Simulation summary

## the reaction Si2H6* → 2 SiH3* on Mo(321) precovered with 6.3 Br per nm², 1.11 nm² cell
harmonic transition-state theory on rev-vdW-DF2 results
remark: this method missed its lab check on clean surfaces' barriers; the barrier may be far too high, as the path may not begin at the reactant's lowest pose; the layer rearranges into a higher form than its reference, and a lower one may exist; only an estimate, as no saddle converged
log10 of the reactive sticking probability at 300 °C, assuming no blocking by the layer: -1.8

## amorphous HfO2 on amorphous InGaZnO4, O atom (bonded to 1 H at 1.01 Å, 2 In at 2.13 to 2.30 Å and 1 Hf at 2.49 Å; bonded to the added H; 1.1 Å into the amorphous InGaZnO4 from the interface) at Hf on Ga's site with added H (charge +2; 2.3 Å into the amorphous InGaZnO4 from the interface) in a stack
PBEsol ΔSCF on HSE06 geometries results
remark: atoms' shifts narrowly missed their lab check; one small model of the interface; includes a wider rearrangement of the stack
EB − ⟨EB⟩ for O 1s (average taken inside the amorphous InGaZnO₄ without the defect): 1.19 eV
O 1s binding energy shift due to initial-state effects, relative to the line averaged over the interior of the amorphous InGaZnO₄ before the defect is introduced: 0.92 eV
final-state shift ΔEFS(O 1s) vs. the mean line inside a-InGaZnO₄ without the defect: 0.27 eV

## amorphous In-Ga oxide (In:Ga = 1:2), Ga atom (bonded to 4 O; 3.61 Å from the defect) at interstitial H (charge -1; as H on metal; nearest metals Ga at 1.8 Å, In at 2.0 Å, In at 2.1 Å, Ga at 3.0 Å and Ga at 3.6 Å)
HSE06 on r²SCAN geometries results
remark: such values missed their lab check; a learned potential made the glass; usually not the lowest form at this charge
C_Q(⁷¹Ga): -16.7 MHz

## monoclinic zirconia, hafnium–germanium defect pair (HfZr–GeZr), charge -1, spin 1/2, about C1 symmetry, nucleus: O with 3 Zr at 2.10 to 2.21 Å, 2.46 Å from the atom with the most spin
r²SCAN on HSE06 geometries results
remark: this charge is never the stable one; in a test radical the isotropic part was over 25% off the all-electron value
a_iso(¹⁷O): -37.7 MHz
A_dip(¹⁷O) (A∥ = A_iso + 2A_dip): -8.05 MHz

## ordered Hf₀.₅Zr₀.₅O₂ (Cmmm), substitutional palladium on the zirconium site (PdZr)
DD-RSH-CAM results
remark: a charge may not be stable
PL FWHM (300 K, electron capture, initial charge -1): 0.83 eV

## CH adsorbed on Si-terminated TaSi2(10-12) precovered with 15.7 Si per nm², 1.53 nm² cell
rev-vdW-DF2 results
remark: the surface itself rearranges; the layer rearranges into a higher form than its reference, and a lower one may exist; an adsorbed state may be short-lived; the layer has a lower arrangement that the search missed; the layer is metastable
net Bader charge of the adsorbate: -1.92 e
adsorption-induced work function shift Δφ: -0.11 eV
highest harmonic wavenumber of the adsorbate: 2971 1/cm

## hydroxylated anatase TiO₂(001) surface (4.7 terminal OH/nm²), Zr atom (in Cl3Zr; bonded to 3 Cl, and to 2 O of the surface) of the adsorbed product of the step O-H* + ZrCl4 → O-ZrCl3* + HCl, coverage = 0.78/nm2
PBEsol ΔSCF on r²SCAN+rVV10 geometries results
remark: its lab check passed, but had no case like this; the real surface's full reconstruction is left out; its calibration, in a metal, may not carry over; the product may have lower forms; less sure for a transition metal in a compound
Zr 3d5/2 core-level binding energy (CLBE, from the surface's pre-adsorption vacuum level, aligned to one measured peak): 187.24 eV

## monoclinic-phase HfO₂(001) capacitor with Ti₃AlC(001) electrodes, O atom (bonded to 2 Hf at 2.01 to 2.02 Å and 1 Ti at 2.13 Å; 2.9 Å from the defect's centre; 2.1 Å into the monoclinic HfO2(001) from the electrode's outer plane) at interstitial C (0.5 Å outside the electrode's outer plane) in a stack
r²SCAN ΔSCF results
remark: atoms' shifts narrowly missed their lab check; one small model of the interface; the stack's own moments are left out; the oxide's binding energies are probably too high
Fermi-level-referenced O 1s binding energy (calibrated with one measured line): 530.78 eV

## MgZnSe2 (P-4m2), interstitial Ta, an ordered alloy, with the pure elements as reservoirs
HSE results
remark: a lower state may be missing; a hybrid suits this metal reservoir poorly; not checked against measurements
E_form (EF at midgap): 3.30 eV
preferred defect charge q with the electron chemical potential at mid-gap: 2 e
formation energy at the VBM for charge state +3: -0.24 eV
formation energy at the VBM for charge state +2: 0.36 eV
formation energy at the VBM for charge state +1: 2.52 eV
formation energy at the VBM for charge state 0: 5.28 eV

## TaN (P-6m2), Sn migration by the interstitial mechanism
RPBE on r²SCAN geometries results
remark: not checked against measurements; a lower path may be missing
migration energy in the (001) plane: 3.98 eV
Em (3D), upper bound: 4.82 eV
transition-state solution energy of Sn, highest saddle, vs. elemental bulk Sn: 18.13 eV
interstitial migration energy Em along a path that never takes a substitutional site: 2.59 eV

## Si3N4, recoiling N atom, β-Si3N4 structure, on a threefold axis, bonded to 3 Si, 182-atom cell at 0 K, kicked about 3° off [10-10], 6° from pointing at a bonded neighbour, on a line that passes 0.2 Å from the Si atom 1.7 Å ahead
r²SCAN molecular dynamics results
remark: not checked against measurements; from the kinematics of one head-on collision with a free atom
minimum incident Xe ion energy to transfer the threshold displacement energy (any surviving defect): 129 eV
minimum incident electron energy to transfer the threshold displacement energy (any surviving defect): 233 keV

## monoclinic gallium oxide, zirconium–carbon defect pair (ZrGa–CO), most stable configuration of each charge state
HSE results
remark: not checked against measurements
ΔE_form at ε_vol = -1.5% (hydrostatic), q = -1, EF at VBM: 304 meV
ΔE_form at ε_vol = +1.5% (hydrostatic), q = -1, EF at VBM: -300 meV
change in defect formation energy at -2% biaxial strain in the (001) plane for charge state -1, with the Fermi level at the VBM: 612 meV
change in defect formation energy at +2% biaxial strain in the (001) plane for charge state -1, with the Fermi level at the VBM: -690 meV
formation energy change ΔE_form at the VBM for defect charge -1 (uniaxial stress ∥ [100], -1% strain): 78 meV
formation energy change ΔE_form at the VBM for defect charge -1 (uniaxial stress ∥ [100], +1% strain): -76 meV

## tetragonal (P42/nmc) HfO2 with Mg on 3.12% of the cation sites, compensating vacancies on 1.56% of the O sites and uncompensated vacancies on 1.56% of the O sites, stress-free, one quasi-random Hf31MgO62 cell
r²SCAN results
remark: not checked against measurements; the tetragonal cell is distorted, and is tetragonal only on average
calculated bandgap (counting any defect levels): 1.84 eV

## Ca/Ge co-substituted wurtzite GaN with cation-site fractions of 4.17% Ca and 4.17% Ge, cell and ions relaxed to zero stress, single Ga₄₄Ca₂Ge₂N₄₈ SQS cell
r²SCAN+rVV10 results
remark: this method missed its lab check
ε∞ (E ⊥ c): 5.44
εzz^∞ (z ∥ c): 5.58

## Ti–O bond cleavage in Ti(OH)₃-OTi(OH)₃ (a cluster model of TiO₂) by F⁻ in aqueous solution, 4 added explicit waters, c(etchant) = 1 mol/L, via initial addition of the new group to the metal
ωB97M-V/C-PCM//B3LYP-D4 results
remark: this method missed its lab check; the metal has fewer neighbors than in many solids, so may react far more easily than its film; the metal may hold too few waters; ωB97M-V's barriers on metals are below measured ones; forms with a further bridge, which can be much lower, were left out
activation free energy at 25 °C (largest rise from the reactants or any earlier minimum): 41.1 kJ/mol
per-bond log10 TST rate (rate in s⁻¹) for 1 M etchant at T = 25 °C: 5.6

## B4 zinc oxide, sodium–lithium defect pair (NaZn–LiZn), charge -1, spin 1/2, about C1 symmetry, nucleus: Zn with 4 O at 1.95 to 1.99 Å, 1.99 Å from the atom with the most spin
HSE results
remark: the isotropic part lacks core polarization
principal component of A(⁶⁷Zn) with the smallest absolute value: -16.3 MHz
zinc-67 hyperfine interaction along the principal axis of intermediate coupling strength: -18.0 MHz
⁶⁷Zn A-tensor principal value (largest by magnitude): -22.6 MHz